DFT results

- Ti12Co14Al33 (space group P4/mmm), interstitial H: r²SCAN binding energy of a single interstitial H atom 1.15 eV, effective volume of one added hydrogen atom -0.7 Å³, change in total magnetic moment of the cell on adding one H atom -1.65 Bohr magnetons
- orthorhombic nickel diphosphide (space group Pnnm), hydrogen at an interstitial site (H(i)): OFR2 (remark: in a cell of 12 atoms) binding energy of a single interstitial H atom -0.98 eV, effective volume of one added hydrogen atom 6.0 Å³
- orthorhombic B2AsP (space group Pna21), hydrogen at an interstitial site (H(i)): r2SCAN+rVV10 (remark: may include the filling of a band) binding energy of a single interstitial H atom -2.27 eV
- tetragonal FeNi4Al (space group P4/mmm), hydrogen at an interstitial site (H(i)): r²SCAN (remark: in a cell of 24 atoms) binding energy of a single interstitial H atom 0.31 eV, effective volume of one added hydrogen atom 1.7 Å³
- cubic TbYPt6 (space group Fm-3m), hydrogen at an interstitial site (H(i)): r2SCAN+rVV10 (remark: in a cell of 8 atoms) binding energy of a single interstitial H atom 0.08 eV, effective volume of one added hydrogen atom 4.2 Å³
- orthorhombic Ti2Ge3As (space group Cmcm), hydrogen at an interstitial site (H(i)): r²SCAN (remark: in a cell of 24 atoms) binding energy of a single interstitial H atom -0.63 eV, effective volume of one added hydrogen atom 3.8 Å³
- tetragonal Lu2NiSb2 (space group P-4m2), hydrogen at an interstitial site (H(i)): r²SCAN binding energy of a single interstitial H atom -0.46 eV, effective volume of one added hydrogen atom 0.4 Å³
- orthorhombic Tc9Al8Ge10 (space group Pmm2), hydrogen at an interstitial site (H(i)): r²SCAN binding energy of a single interstitial H atom -1.06 eV, effective volume of one added hydrogen atom 3.5 Å³, change in total magnetic moment of the cell on adding one H atom 0.00 Bohr magnetons
- cubic Ca6Mg19Al4 (space group F-43m), hydrogen at an interstitial site (H(i)): r²SCAN binding energy of a single interstitial H atom 0.69 eV, effective volume of one added hydrogen atom -8.2 Å³, change in total magnetic moment of the cell on adding one H atom 0.78 Bohr magnetons
- Sc3Nb6C8 (space group P-31m), interstitial H: r²SCAN binding energy of a single interstitial H atom 1.37 eV, effective volume of one added hydrogen atom -0.6 Å³, change in total magnetic moment of the cell on adding one H atom 0.00 Bohr magnetons
- tetragonal Ta4VC5 (space group I4/m), hydrogen at an interstitial site (H(i)): revTPSS (remark: in a cell of 20 atoms) binding energy of a single interstitial H atom -1.66 eV, effective volume of one added hydrogen atom 3.8 Å³
- Ti2Ir4CuGa (space group P4/mmm), interstitial H: r²SCAN binding energy of a single interstitial H atom -0.73 eV, effective volume of one added hydrogen atom 4.4 Å³, change in total magnetic moment of the cell on adding one H atom 0.00 Bohr magnetons
- r-TiAl2, hydrogen at an interstitial site (H(i)): OFR2 (remark: in a cell of 24 atoms) binding energy of a single interstitial H atom -0.25 eV, effective volume of one added hydrogen atom 1.7 Å³
- Ta16Os16Ir16Zn15Al (space group I-43m), interstitial H: r²SCAN binding energy of a single interstitial H atom -1.15 eV, effective volume of one added hydrogen atom 3.8 Å³, change in total magnetic moment of the cell on adding one H atom 0.00 Bohr magnetons
- SrLaAlGeO6 (space group R3), interstitial H: SCAN (remark: in a cell of 20 atoms) binding energy of a single interstitial H atom -2.83 eV, effective volume of one added hydrogen atom 16.2 Å³
- orthorhombic WOsB4 (space group Pmmn), hydrogen at an interstitial site (H(i)): r²SCAN binding energy of a single interstitial H atom -1.26 eV, effective volume of one added hydrogen atom 2.5 Å³, change in total magnetic moment of the cell on adding one H atom 0.00 Bohr magnetons